Simulation summary

α-cristobalite SiO2(101) with 4.9 NH2 per nm², etch step (*O)2SiF2 + H2O(g) → (*O)SiF2(OH) + *OH (H2O breaking the Si-O back bond; once the site has reacted with 1 HF), 1.63 nm² cell by r²SCAN+rVV10 (remark: the surface is metastable, as it has a lower form) → final-state length of the newly formed Si–O bond 1.61 Å, final-state length of the newly formed O–H bond 0.97 Å